Relaxed structures from a DFT study of the Se vacancy at the Zn core of the 30° Shockley partial in ZnSe (F-43m)

They can include metastable forms and reference structures, such as a clean host or a free molecule. Learned potentials proposed many of the starting structures, and made any amorphous part.

The defect in the dipole's cell (Se287Zn288), relaxed in r2SCAN:
575
Lattice="21.4935 -19.6491 0.9503 20.2659 19.6491 -1.1305 0 0 16.0278" pbc="T T T"
Se 11.002 9.378 -0.536
Zn 27.24 10.261 -0.521
Se 27.235 12.688 -0.482
Se 15.687 6.117 -0.375
Zn 24.958 6.975 -0.411
Se 17.987 9.385 -0.372
Se 24.937 9.414 -0.428
Zn 13.326 10.168 -0.431
Zn 20.303 10.208 -0.373
Se 13.351 12.677 -0.427
Zn 15.706 13.443 -0.384
Zn 22.635 13.501 -0.381
Zn 22.726 3.686 -0.266
Se 22.664 6.134 -0.347
Zn 18.001 6.923 -0.341
Se 20.314 12.664 -0.346
Se 22.663 15.949 -0.313
Zn 18.122 16.766 -0.24
Se 25.255 -0.423 -0.064
Zn 20.614 0.409 -0.08
Zn 27.508 0.454 -0.096
Zn 13.693 0.391 -0.029
Se 16.163 -3.688 0.15
Se 23.114 -3.68 0.101
Zn 18.449 -2.862 0.089
Zn 25.424 -2.882 0.132
Se 27.849 -6.957 0.249
Se 30.192 -3.638 0.205
Se 13.917 -6.964 0.332
Zn 11.544 -2.863 0.29
Zn 30.153 -6.105 0.352
Zn 9.29 -6.145 0.543
Se 9.27 -3.73 0.616
Se 37.264 -3.736 0.712
Zn 4.726 -2.85 0.751
Se 32.773 -0.494 0.812
Se 39.695 -0.424 0.811
Se 4.804 -0.401 0.858
Zn 37.428 0.441 0.888
Zn 2.542 0.432 0.957
Zn 9.39 0.278 1.053
Se 37.588 2.882 1.065
Zn 5.123 3.676 1.196
Zn 33.079 3.803 1.203
Se 33.063 6.217 1.271
Zn 30.786 0.644 1.365
Se 9.816 2.762 1.37
Se 30.76 3.018 1.444
Zn 7.516 6.896 1.402
Se 12.162 6.048 1.538
Zn 28.414 7.028 1.457
Se 28.407 9.451 1.47
Zn 26.086 13.512 1.537
Zn 12.17 3.535 1.593
Se 26.133 6.157 1.588
Zn 14.473 6.886 1.615
Se 14.486 9.372 1.578
Se 21.464 9.397 1.63
Zn 16.809 10.185 1.626
Zn 23.773 10.229 1.584
Se 16.825 12.654 1.643
Se 23.771 12.671 1.614
Se 16.954 2.856 1.729
Se 23.902 2.858 1.747
Zn 19.251 3.67 1.749
Zn 26.166 3.721 1.661
Se 19.185 6.125 1.669
Zn 21.489 6.947 1.655
Zn 19.156 13.472 1.66
Zn 21.549 16.78 1.711
Se 19.219 15.929 1.751
Se 21.792 -0.416 1.94
Se 28.734 -0.405 1.934
Zn 17.147 0.403 1.92
Zn 24.073 0.413 1.921
Se 14.881 -0.422 1.976
Se 24.25 -16.764 2.109
Zn 19.648 -15.934 2.138
Se 19.63 -3.678 2.102
Se 26.655 -3.671 2.146
Zn 14.973 -2.866 2.142
Zn 21.929 -2.868 2.092
Se 19.702 -13.486 2.21
Se 26.658 -13.503 2.227
Zn 22.027 -12.666 2.192
Se 22.039 -10.21 2.213
Zn 24.361 -9.404 2.23
Se 17.382 -6.943 2.232
Se 24.352 -6.941 2.194
Zn 19.687 -6.127 2.183
Zn 26.671 -6.144 2.238
Zn 28.991 -2.892 2.18
Zn 15.12 -12.636 2.295
Se 29.015 -10.262 2.319
Se 15.102 -10.205 2.33
Zn 17.412 -9.384 2.251
Se 31.348 -6.953 2.346
Zn 12.747 -6.132 2.337
Se 12.703 -3.714 2.288
Se 33.673 -3.649 2.342
Zn 31.33 -9.439 2.405
Zn 10.458 -9.385 2.482
Se 10.444 -6.964 2.53
Zn 33.656 -6.093 2.516
Zn 8.132 -2.823 2.63
Se 5.825 -3.709 2.739
Zn 35.993 -2.903 2.673
Se 36.222 -0.436 2.84
Zn 40.861 0.423 2.829
Zn 33.966 0.452 2.812
Zn 6.014 0.369 2.869
Se 8.223 -0.464 2.982
Se 1.378 -0.412 2.951
Zn 36.466 3.722 3.079
Se 6.262 2.842 3.2
Se 34.149 2.881 3.176
Zn 31.908 7.027 3.294
Zn 8.663 3.504 3.386
Se 8.669 6.035 3.409
Se 29.592 6.226 3.446
Zn 29.563 3.816 3.461
Zn 10.983 6.878 3.519
Se 10.996 9.372 3.468
Zn 27.24 10.26 3.487
Se 27.236 12.687 3.525
Se 13.432 2.804 3.636
Se 15.682 6.115 3.629
Zn 24.959 6.974 3.596
Se 17.98 9.39 3.633
Se 24.937 9.413 3.58
Zn 13.308 10.202 3.565
Zn 20.297 10.21 3.635
Se 13.329 12.684 3.555
Zn 15.66 13.476 3.646
Zn 22.626 13.499 3.626
Se 27.34 2.884 3.67
Zn 15.724 3.645 3.705
Zn 22.727 3.686 3.742
Se 22.665 6.133 3.66
Zn 17.995 6.928 3.662
Se 20.305 12.664 3.661
Se 22.663 15.947 3.704
Zn 18.044 16.767 3.741
Se 20.44 2.857 3.766
Se 11.442 -0.507 3.861
Se 18.328 -0.412 3.941
Se 25.26 -0.425 3.941
Zn 20.61 0.409 3.927
Zn 27.508 0.457 3.909
Zn 13.65 0.328 3.982
Se 20.77 -16.773 4.133
Zn 23.108 -15.945 4.117
Se 23.13 -3.679 4.106
Zn 18.444 -2.861 4.095
Zn 25.444 -2.885 4.131
Se 23.17 -13.486 4.192
Zn 18.563 -12.66 4.223
Zn 25.505 -12.682 4.224
Se 18.565 -10.213 4.249
Se 25.525 -10.214 4.238
Zn 20.881 -9.395 4.218
Se 20.861 -6.942 4.189
Zn 16.209 -6.121 4.236
Zn 23.174 -6.137 4.191
Se 16.155 -3.682 4.154
Se 30.216 -3.631 4.234
Se 16.243 -13.487 4.285
Zn 13.939 -9.386 4.342
Zn 27.855 -9.421 4.304
Se 13.913 -6.958 4.335
Se 27.86 -6.942 4.255
Zn 30.182 -6.129 4.332
Zn 11.561 -2.841 4.329
Se 11.625 -10.199 4.469
Zn 32.587 -2.929 4.465
Zn 9.286 -6.131 4.554
Se 9.27 -3.722 4.613
Se 37.193 -3.71 4.656
Zn 4.724 -2.852 4.765
Se 32.782 -0.428 4.83
Se 39.676 -0.423 4.811
Se 4.802 -0.403 4.881
Zn 37.395 0.416 4.861
Zn 2.54 0.429 4.97
Se 37.576 2.864 5.066
Zn 5.11 3.681 5.188
Zn 33.081 3.786 5.203
Se 33.064 6.204 5.277
Zn 30.755 0.652 5.392
Se 9.897 2.77 5.442
Zn 7.509 6.912 5.377
Se 30.755 3.02 5.453
Se 12.181 6.095 5.543
Zn 28.414 7.025 5.464
Se 28.407 9.448 5.477
Zn 26.091 13.516 5.541
Zn 12.204 3.609 5.591
Se 26.133 6.155 5.595
Zn 14.491 6.919 5.617
Se 14.484 9.397 5.578
Se 21.465 9.398 5.635
Zn 16.806 10.201 5.63
Zn 23.774 10.233 5.589
Se 16.82 12.667 5.649
Se 23.775 12.675 5.618
Se 16.949 2.856 5.73
Zn 26.167 3.719 5.669
Se 19.182 6.128 5.673
Zn 21.487 6.948 5.661
Zn 19.147 13.484 5.665
Se 19.182 15.941 5.738
Zn 21.517 16.78 5.711
Zn 10.273 0.281 5.77
Se 23.903 2.856 5.753
Zn 19.246 3.672 5.754
Se 21.793 -0.417 5.944
Se 28.721 -0.416 5.947
Zn 17.148 0.406 5.931
Zn 24.074 0.411 5.926
Se 14.882 -0.425 5.993
Se 24.244 -16.765 6.117
Zn 19.636 -15.942 6.143
Se 19.633 -3.678 6.105
Zn 21.935 -2.869 6.095
Se 19.699 -13.492 6.217
Se 26.654 -13.499 6.228
Zn 22.025 -12.67 6.2
Se 22.04 -10.212 6.221
Zn 24.363 -9.406 6.238
Se 17.382 -6.944 6.235
Se 24.356 -6.942 6.202
Zn 19.687 -6.127 6.188
Zn 26.677 -6.149 6.25
Se 26.66 -3.675 6.16
Zn 14.981 -2.865 6.16
Zn 28.993 -2.902 6.213
Zn 15.117 -12.639 6.3
Se 29.013 -10.252 6.317
Se 15.1 -10.208 6.335
Zn 17.411 -9.385 6.257
Se 12.714 -3.728 6.305
Zn 31.332 -9.44 6.408
Se 31.348 -6.952 6.356
Zn 12.75 -6.147 6.351
Zn 10.458 -9.39 6.489
Se 10.444 -6.97 6.534
Zn 33.677 -6.151 6.518
Se 33.697 -3.676 6.588
Zn 8.164 -2.855 6.649
Se 5.842 -3.699 6.746
Zn 36.053 -2.913 6.68
Zn 40.844 0.422 6.827
Se 8.213 -0.436 6.907
Se 36.229 -0.441 6.852
Zn 5.981 0.444 6.876
Zn 33.981 0.446 6.878
Se 1.361 -0.411 6.956
Zn 36.466 3.715 7.081
Se 6.274 2.885 7.196
Se 34.144 2.877 7.188
Zn 31.909 7.021 7.299
Zn 8.671 3.623 7.372
Se 8.663 6.105 7.403
Zn 29.559 3.816 7.474
Se 29.591 6.226 7.455
Zn 10.996 6.889 7.532
Se 11 9.381 7.479
Zn 27.24 10.259 7.493
Se 27.236 12.687 7.531
Se 13.443 2.834 7.641
Se 15.686 6.12 7.632
Zn 24.958 6.974 7.603
Se 17.981 9.394 7.635
Se 24.938 9.413 7.585
Zn 13.313 10.204 7.575
Zn 20.298 10.212 7.638
Se 13.331 12.685 7.591
Zn 22.626 13.501 7.629
Se 27.338 2.881 7.679
Zn 15.745 3.654 7.716
Zn 22.726 3.686 7.748
Se 22.665 6.133 7.665
Zn 17.998 6.932 7.669
Se 20.305 12.666 7.659
Zn 15.662 13.477 7.653
Se 22.657 15.948 7.695
Se 20.439 2.857 7.77
Zn 18.041 16.766 7.75
Se 11.451 -0.462 7.94
Se 18.333 -0.414 7.947
Se 25.256 -0.426 7.949
Zn 20.614 0.409 7.932
Zn 27.505 0.455 7.929
Zn 13.693 0.393 7.984
Se 20.763 -16.775 8.138
Zn 23.102 -15.946 8.125
Se 23.129 -3.679 8.112
Zn 18.449 -2.862 8.099
Zn 25.444 -2.885 8.143
Se 23.171 -13.487 8.2
Zn 18.559 -12.662 8.228
Zn 25.508 -12.687 8.233
Se 25.527 -10.218 8.247
Zn 20.879 -9.397 8.223
Se 20.86 -6.943 8.195
Zn 16.212 -6.127 8.242
Zn 23.172 -6.137 8.196
Se 16.162 -3.689 8.162
Se 16.241 -13.492 8.291
Se 18.563 -10.215 8.255
Zn 13.939 -9.393 8.349
Zn 27.859 -9.431 8.315
Se 13.916 -6.966 8.345
Se 27.862 -6.948 8.268
Zn 30.182 -6.127 8.343
Se 30.219 -3.63 8.278
Zn 11.544 -2.862 8.304
Se 11.624 -10.204 8.476
Zn 9.29 -6.145 8.557
Se 9.271 -3.73 8.63
Se 37.191 -3.709 8.699
Zn 32.574 -2.936 8.702
Zn 4.72 -2.851 8.762
Se 39.678 -0.424 8.822
Se 4.801 -0.402 8.87
Se 32.785 -0.428 8.884
Zn 37.399 0.416 8.87
Zn 2.537 0.43 8.966
Zn 9.389 0.278 9.066
Se 37.574 2.864 9.073
Zn 5.121 3.676 9.209
Zn 33.08 3.786 9.217
Se 33.064 6.203 9.284
Zn 30.751 0.651 9.428
Se 9.816 2.762 9.382
Zn 7.515 6.896 9.414
Se 30.754 3.02 9.463
Zn 28.414 7.026 9.472
Se 28.407 9.449 9.484
Zn 26.085 13.512 9.548
Zn 12.17 3.535 9.606
Se 12.162 6.047 9.55
Se 26.132 6.156 9.602
Zn 14.476 6.88 9.623
Se 14.491 9.363 9.574
Se 21.464 9.397 9.639
Zn 16.81 10.187 9.637
Zn 23.773 10.229 9.595
Se 23.771 12.671 9.621
Se 16.954 2.855 9.74
Zn 26.166 3.72 9.678
Se 19.185 6.125 9.677
Zn 21.489 6.947 9.667
Se 16.826 12.658 9.657
Zn 19.157 13.474 9.67
Se 19.204 15.933 9.731
Zn 21.539 16.78 9.713
Se 23.901 2.857 9.76
Zn 19.251 3.669 9.761
Zn 17.147 0.402 9.932
Zn 24.071 0.412 9.935
Se 14.88 -0.423 9.989
Se 21.79 -0.417 9.951
Se 28.716 -0.423 9.959
Se 24.249 -16.766 10.121
Zn 19.633 -15.943 10.148
Se 19.628 -3.679 10.112
Zn 21.927 -2.869 10.097
Se 19.697 -13.492 10.223
Se 26.657 -13.503 10.24
Zn 22.022 -12.67 10.205
Se 22.037 -10.213 10.227
Zn 24.36 -9.406 10.243
Se 17.381 -6.945 10.244
Se 24.351 -6.943 10.208
Zn 19.685 -6.128 10.195
Se 26.654 -3.674 10.171
Zn 14.972 -2.866 10.155
Zn 15.117 -12.64 10.305
Se 29.015 -10.262 10.333
Se 15.1 -10.209 10.342
Zn 17.41 -9.386 10.264
Zn 26.67 -6.146 10.255
Se 12.703 -3.715 10.301
Zn 28.996 -2.916 10.265
Zn 31.33 -9.439 10.416
Se 31.347 -6.952 10.367
Zn 12.747 -6.133 10.35
Zn 10.458 -9.387 10.494
Se 10.444 -6.965 10.543
Zn 33.657 -6.103 10.522
Zn 8.131 -2.823 10.642
Se 5.824 -3.709 10.749
Zn 35.993 -2.901 10.689
Se 33.662 -3.664 10.829
Zn 40.857 0.422 10.829
Se 36.232 -0.436 10.866
Zn 6.013 0.368 10.88
Zn 33.981 0.45 10.927
Se 8.222 -0.464 10.994
Se 1.374 -0.412 10.962
Zn 36.465 3.724 11.084
Se 6.261 2.841 11.212
Se 34.146 2.883 11.203
Zn 31.908 7.025 11.304
Zn 8.662 3.501 11.399
Se 8.668 6.031 11.421
Zn 29.56 3.815 11.487
Se 29.591 6.225 11.462
Zn 10.983 6.868 11.531
Se 10.998 9.366 11.483
Zn 27.239 10.26 11.499
Se 27.235 12.687 11.537
Se 13.432 2.802 11.649
Se 15.684 6.109 11.639
Zn 24.958 6.974 11.61
Se 17.986 9.382 11.639
Se 24.937 9.413 11.592
Zn 13.328 10.147 11.567
Zn 20.302 10.207 11.646
Se 13.365 12.649 11.556
Zn 22.635 13.5 11.635
Se 27.337 2.882 11.686
Zn 15.725 3.639 11.717
Se 22.664 6.133 11.673
Zn 17.998 6.919 11.673
Se 20.314 12.663 11.665
Zn 15.703 13.442 11.684
Se 22.662 15.948 11.706
Zn 18.098 16.765 11.739
Se 20.44 2.856 11.778
Zn 22.726 3.685 11.756
Se 11.441 -0.508 11.875
Zn 20.609 0.407 11.939
Zn 27.506 0.456 11.941
Se 18.327 -0.413 11.954
Se 25.253 -0.424 11.955
Zn 13.65 0.326 11.996
Se 20.767 -16.775 12.141
Zn 23.106 -15.947 12.126
Se 23.11 -3.682 12.115
Zn 18.443 -2.862 12.106
Zn 25.418 -2.884 12.137
Se 23.168 -13.488 12.204
Zn 18.561 -12.661 12.234
Zn 25.503 -12.684 12.236
Zn 20.878 -9.398 12.23
Se 20.856 -6.945 12.202
Zn 16.209 -6.122 12.248
Zn 23.168 -6.14 12.202
Se 16.154 -3.683 12.167
Se 16.241 -13.486 12.297
Se 18.563 -10.214 12.262
Se 25.523 -10.216 12.251
Zn 27.851 -9.421 12.313
Se 13.912 -6.959 12.348
Se 27.856 -6.943 12.272
Zn 30.159 -6.07 12.313
Se 30.265 -3.609 12.301
Zn 11.561 -2.842 12.342
Zn 13.939 -9.387 12.355
Se 11.624 -10.201 12.481
Zn 9.285 -6.131 12.567
Se 9.269 -3.722 12.626
Se 37.224 -3.727 12.672
Zn 4.724 -2.852 12.774
Se 39.689 -0.424 12.828
Se 4.803 -0.403 12.893
Se 32.797 -0.448 12.915
Zn 37.424 0.45 12.852
Zn 2.541 0.429 12.978
Se 37.587 2.886 13.074
Zn 5.109 3.677 13.201
Zn 33.075 3.797 13.224
Zn 32.683 -3.041 13.293
Se 33.061 6.213 13.291
Zn 30.766 0.636 13.45
Zn 7.505 6.898 13.391
Se 9.896 2.768 13.455
Se 30.756 3.012 13.472
Zn 28.413 7.027 13.478
Se 28.406 9.45 13.49
Zn 12.204 3.603 13.605
Se 12.181 6.089 13.557
Se 26.132 6.157 13.609
Zn 14.496 6.897 13.633
Se 14.495 9.377 13.594
Se 21.466 9.398 13.648
Zn 16.822 10.167 13.644
Zn 23.776 10.233 13.603
Se 23.776 12.677 13.632
Zn 26.093 13.517 13.554
Se 16.949 2.855 13.745
Zn 26.166 3.721 13.685
Se 19.183 6.125 13.687
Zn 21.488 6.947 13.675
Se 16.862 12.637 13.663
Zn 19.185 13.481 13.679
Se 19.209 15.939 13.749
Zn 21.543 16.783 13.723
Zn 10.273 0.279 13.785
Se 23.901 2.857 13.768
Zn 19.247 3.669 13.768
Zn 17.148 0.404 13.946
Zn 24.071 0.411 13.941
Se 14.883 -0.426 14.007
Se 21.79 -0.417 13.958
Se 28.715 -0.431 13.959
Se 24.242 -16.766 14.128
Se 19.627 -3.679 14.119
Zn 21.926 -2.869 14.108
Zn 19.648 -15.934 14.153
Se 19.701 -13.486 14.23
Se 26.649 -13.504 14.241
Zn 22.027 -12.669 14.213
Se 22.037 -10.214 14.234
Se 17.38 -6.944 14.249
Se 24.343 -6.949 14.216
Zn 19.685 -6.128 14.202
Se 26.603 -3.683 14.167
Zn 28.93 -2.954 14.209
Zn 14.981 -2.866 14.174
Zn 15.117 -12.637 14.313
Se 28.996 -10.266 14.33
Se 15.099 -10.206 14.348
Zn 17.41 -9.385 14.27
Zn 24.359 -9.41 14.251
Zn 26.66 -6.152 14.26
Se 12.714 -3.728 14.319
Zn 31.311 -9.483 14.421
Se 31.287 -6.973 14.368
Zn 12.75 -6.147 14.365
Zn 10.457 -9.389 14.501
Se 10.444 -6.969 14.547
Zn 33.638 -6.605 14.516
Zn 8.164 -2.856 14.662
Zn 36.573 -2.706 14.721
Se 5.841 -3.699 14.758
Zn 40.858 0.428 14.843
Se 8.213 -0.437 14.922
Se 36.238 -0.347 14.872
Zn 5.982 0.443 14.89
Zn 33.923 0.499 14.919
Se 1.371 -0.41 14.971
Zn 36.484 3.731 15.097
Se 6.273 2.885 15.21
Se 34.162 2.913 15.207
Zn 31.907 7.029 15.313
Zn 8.671 3.62 15.387
Se 8.663 6.103 15.417
Zn 29.561 3.818 15.488
Se 29.59 6.228 15.468
Zn 10.997 6.881 15.547
Se 13.443 2.833 15.656
Se 27.339 2.883 15.692
Zn 15.745 3.651 15.732
Zn 32.665 -3.08 15.835
Se 20.439 2.858 15.785
Se 11.451 -0.462 15.954
Se 18.333 -0.414 15.962
Zn 23.108 -15.946 16.139
Se 20.768 -16.771 16.152
Se 23.171 -13.488 16.214
Zn 18.565 -12.656 16.242
Zn 25.508 -12.689 16.248
Zn 20.88 -9.395 16.238
Se 20.857 -6.942 16.21
Zn 23.169 -6.137 16.211
Se 16.247 -13.48 16.305
Se 18.564 -10.21 16.269
Se 25.521 -10.222 16.261
Zn 27.851 -9.437 16.334
Zn 16.213 -6.126 16.257
Zn 13.94 -9.391 16.364
Se 11.623 -10.198 16.49
